First-principles data

r2SCAN+rVV10//rev-vdW-DF2 gives cyclo[C(CHCH3)CHCHCHCHCH] adsorbed on Ru(10-11) (remark: the same calculation in rev-vdW-DF2 missed its lab check) a formation energy referenced to gas-phase CH₄ and H₂ of 5.42 eV.